At the r²SCAN level, PtCoRh3Ni3 (space group Pmm2) shows a mean distance from Rh to its 12 nearest neighbours of 2.617 Å.
According to GGA-PBEsol, Ru4Co4NiRh3 (space group No. 42) has a mean distance from Rh to its 12 nearest neighbours of 2.616 Å.
At the GGA-PBEsol level, Mo4Ru5Rh3Co4 (space group No. 42) shows a mean distance from Rh to its 12 nearest neighbours of 2.645 Å.
According to r²SCAN, CrCo4Rh4 (space group No. 8) has a mean distance from Rh to its 12 nearest neighbours of 2.623 Å and a mean distance from Co to its 12 nearest neighbours of 2.614 Å.
At the r²SCAN level, Nb2CoRh (space group No. 12) shows a mean distance from Rh to its 12 nearest neighbours of 2.763 Å and a mean distance from Co to its 12 nearest neighbours of 2.755 Å.
According to r²SCAN, Ta2Ru3Rh3 (space group Pm) has a mean distance from Rh to its 12 nearest neighbours of 2.737 Å and a mean distance from Ru to its 12 nearest neighbours of 2.732 Å.
According to GGA-PBEsol, Ru2Co2NiRh (space group No. 25) has a mean distance from Rh to its 12 nearest neighbours of 2.604 Å.
According to GGA-PBEsol, CrRh2Pt3 (space group No. 8) has a mean distance from Rh to its 12 nearest neighbours of 2.704 Å and a mean distance from Pt to its 12 nearest neighbours of 2.717 Å.
At the r²SCAN level, Co2RhPd12 (space group C2/m) shows a mean distance from Rh to its 12 nearest neighbours of 2.694 Å and a mean distance from Co to its 12 nearest neighbours of 2.686 Å.